Simulation summary

| Compound | Symmetry | Case | Method | Result | experiment |
|---|---|---|---|---|---|
| CrSeI | F-43m | - | r2SCAN meta-GGA | mean electron effective mass 0.57 m_e | - |
| F5 H1 Li1 P1 | P1, triclinic | - | r2SCAN meta-GGA | density 2.57 g/cm³; energy above competing phases 29 meV/atom; cohesive energy 3.97 eV/atom | - |
| C1 N1 Nb2 | P-6m2, hexagonal | - | DFT (PBEsol) | volume 10.9 Å³/atom | - |
| Au2 Ca1 Y1 | Fm-3m, cubic | wavelength: 633, thickness: 10 | PBE, for the best-conducting or the mean polarisation | energy of the lowest plasmon for the best-conducting or the mean polarisation 10.41 eV | - |
| LiNbO3-type magnesium titanium trioxide | R3c, rhombohedral | temperature: 300 | Boltzmann equation in PET-MAD, on a structure that the potential relaxed and DFT didn't | share of the lattice thermal conductivity that is tunnelling between modes at 300 K by the Boltzmann equation in a learned potential 5 %; share of the heat-carrying phonons' scattering that is by four-phonon collisions at 300 K by the Boltzmann equation in a learned potential 4 %; free path beyond which half of the heat is carried at 300 K by the Boltzmann equation in a learned potential 25.7 nm | - |
| stannous selenide | C2/m, monoclinic | - | HSE06 hybrid DFT | calculated band gap 0.84 eV | SnSe (Pnma): band gap = 0.9 eV (indirect) |
| I5 Pt1 Rh1 S1 | P-1, triclinic | - | r2SCAN+rVV10 | density-of-states mass of the electrons 1.99 mₑ; electron mass in the lightest direction 0.66 mₑ; electron mass in the heaviest direction 3.99 mₑ; electrons' distance to the next band at their edge 0.41 eV; density-of-states mass of the holes 2.31 mₑ; hole mass in the lightest direction 0.83 mₑ | - |
| Na2 O3 Pt1 | C2/m, monoclinic | temperature: 300 | Boltzmann equation in PET-MAD (on a structure that the potential relaxed and DFT didn't) | free path beyond which half of the heat is carried at 300 K by the Boltzmann equation in a learned potential 35.7 nm | - |